DFT results

Formula, System, Method, Remark, Result
"polar orthorhombic (Pca21) ZrO2 with Y on 6.25% of the cation sites, Gd on 6.25% of the cation sites and compensating vacancies on 3.12% of the O sites", "stress-free, one quasi-random Zr28Y2Gd2O62 cell", r²SCAN+rVV10, a more distorted form of the stress-free polar phase is lower, average Bader charge of Y 2.25 e; average Bader charge of Zr 2.68 e; average Bader charge of Gd 2.22 e; average Bader charge of O -1.35 e
free-standing α-PbO2-type (Pbcn) SnO2(001) slab with 7 cation layers, "orientation given in the axes of a 4.7 × 5.7 × 5.2 Å cell, both faces clean", r²SCAN+rVV10, not checked against measurements; the k-mesh can miss a band edge, ionization energy averaged over both surfaces 7.55 eV; electron affinity E_vac − EC (avg. of both sides) 6.38 eV; calculated energy band gap (counting any surface states) 1.17 eV
"silanol-terminated SiO2(101) in the α-cristobalite structure, αOH = 4.9 OH/nm² (single silanols only)", "reaction O-SiMe3* + H2O2 → O-SiMe2(OMe)* + H2O (oxidant's insertion; following O-H* + SiMe3(NMe2) → O-SiMe3* + HNMe2; the grafted Si is bonded to one O of the surface), 1.63 nm² surface cell", r²SCAN+rVV10, -, lower bound on the TS imaginary frequency 358 cm-1
breakdown of Ru(PF2)(PF3)2 already adsorbed on ruthenium (0001) into Ru(PF2)(PF3)* and PF3*, -, harmonic transition-state theory on RPBE//rev-vdW-DF2, an earlier saddle may be higher, "base-10 logarithm of the forward reaction rate constant in s⁻¹ at 200 °C 7.1; base-10 logarithm of the forward reaction rate constant in s⁻¹ at 300 °C 8.1; base-10 logarithm of the forward reaction rate constant in s⁻¹ at 400 °C 8.8; log10 kb (s⁻¹ per site, unit coverages) at 300 °C 7.7"
gas-phase reaction SiH3(NsBu2) + NH3 → SiH2(NH2)(NsBu2) + H2, -, transition-state theory on PBE0-D3(BJ), not checked against measurements; the barrier from the reactants' complex may be much higher, "lg(k′/s⁻¹) at 200 °C and 100 Pa coreactant partial pressure, pseudo-first-order -13.7; lg(k′/s⁻¹) at 300 °C and 100 Pa coreactant partial pressure, pseudo-first-order -11.0; lg(k′/s⁻¹) at 400 °C and 100 Pa coreactant partial pressure, pseudo-first-order -9.1"
amorphous InGaZnO4 generated with a cooling rate of 3 K/ps, "Ga atom (bonded to 4 O; 2.93 Å from the defect) at interstitial H (charge -1; as H on metal; nearest metals Zn at 1.6 Å, Ga at 2.0 Å, Zn at 2.2 Å, Zn at 2.8 Å and Ga at 2.9 Å)", LAK on r²SCAN geometries, such values missed their lab check; a learned potential made the glass; usually not the lowest form at this charge, C_Q(⁷¹Ga) -13.6 MHz
diamond-cubic germanium, "substitutional gallium atom neighboring a monovacancy (GaGe–VGe), M_tot = 0 μ_B at q = -1, M_tot = 1 μ_B at q = -2", HISS, the spin is unsure; this method missed its lab check, transition level ε(1-/2-) measured from the VBM 0.50 eV; transition level ε(1-/2-) measured down from the CBM 0.57 eV
amorphous In-Ga-Zn oxide (In:Ga:Zn = 10:1:1), "In atom (bonded to 6 O; to 5 O without the defect; 3.52 Å from the defect) at interstitial H (charge -1; as H on metal; nearest metals In at 1.8 Å, In at 1.9 Å, Ga at 3.1 Å, Ga at 3.3 Å and In at 3.3 Å)", DFT (r2SCAN), "not checked against measurements; a learned potential made the glass; usually not the lowest form at this charge; includes a lasting rearrangement of the glass; without the cell's charged background, about 0.2 eV higher per unit of positive charge; with the core hole its sign may differ", "ΔEB(In 1s, initial state) with respect to the pristine-film In average -0.17 eV; defect-induced initial-state shift in the In 1s binding energy of the same atom 0.18 eV"
amorphous indium gallium zinc oxide with an atomic ratio of In:Ga:Zn = 3:1:1, "O atom (neighbours Ga at 1.86 Å (which has 4 O), Ga at 2.06 Å (4 O), In at 2.18 Å (6 O), In at 2.33 Å (6 O); 2.35 Å from the defect) at an O vacancy (charge 0; the missing O was bonded to 1 In and 2 Ga; nearest metals Ga at 1.6 Å, In at 1.7 Å, Ga at 2.4 Å, Zn at 2.6 Å and In at 3.4 Å), 1 eV line broadening, absolute energy scale set by the measured peak of ZnO", LAK with a full core hole on r²SCAN geometries, such values missed their lab check; a learned potential made the glass, "leading-edge position of the O K-edge XAS at σ_abs = 0.25 Mb 532.51 eV; E_centroid (O K-edge XAS, 528–548 eV) 538.22 eV; 1st peak energy in O K-XANES (of 2 peaks) 534.4 eV; energy of the 2nd of 2 maxima in the oxygen K-edge X-ray absorption spectrum 539.1 eV"
the gas-phase reaction TeMe(iBu) → TeMe + iBu, -, r²SCAN-D4//PBE0-D3(BJ), spin-orbit coupling is treated only roughly, BDE at 298 K 194.7 kJ mol⁻¹
interstitial O at the Σ3 (112)[1-10] symmetric tilt grain boundary in CsCl-type RuAl, 1.15 solute atoms per nm², DFT (r2SCAN), not checked against measurements, "segregation energy at the most favourable site relative to the corresponding bulk RuAl site, negative if bound -0.61 eV"
"SiH2N(C(CH3)(NCH3))(CH3)_ad → Me-amd_ad + SiH2_ad at the (100) surface of Ni2Si (δ phase, Ni-terminated, b < a < c)", "Me-amd: N,N'-dimethylacetamidinate", rev-vdW-DF2, this method missed its lab check; no saddle was found on the path, "barrier along the proposed path, relative to the adsorbed reactant 0.50 eV"
"NH3 on the Si(100)-(2×1):H surface, one H on every dimer atom", "non-dissociative adsorption, θ = 0.85 nm⁻²", RPA@PBEsol//r²SCAN+rVV10, not checked against measurements, "electronic adsorption energy ΔE_ads, exothermic negative -0.18 eV"
4-monolayer-thick WS2 film stacked AbA/BcB/AbA/BcB from bottom to top, "stacking written from the bottom layer up, anion sites capitalized, field-effect doping with two symmetric gates, 300 K electronic temperature, no relaxation upon doping", DFT (LDA), not checked against measurements, fraction of carriers in layer 3 from the bottom at an electron density of 1×10¹³ cm⁻² 0.38; fraction of carriers in layer 4 from the bottom at an electron density of 1×10¹³ cm⁻² 0.15; fraction of carriers in layer 1 from the bottom at an electron density of 3×10¹³ cm⁻² 0.25; fraction of carriers in layer 2 from the bottom at an electron density of 3×10¹³ cm⁻² 0.24; fraction of carriers in layer 3 from the bottom at an electron density of 3×10¹³ cm⁻² 0.33; fraction of carriers in layer 4 from the bottom at an electron density of 3×10¹³ cm⁻² 0.18
SiClI adsorbed on Si-terminated ZrSi2(021) (axes c < a < b), -, optB88-vdW//rev-vdW-DF2, the same calculation in rev-vdW-DF2 missed its lab check, "formation energy with HCl(g), SiH4(g), HI(g) and H2(g) as reference species -2.56 eV"
HfF4(ads) on clean Mo(110), "non-dissociative adsorption, θ = 0.89 nm⁻²", rev-vdW-DF2, -, d_min(Hf_ads-Mo_surf) 2.81 Å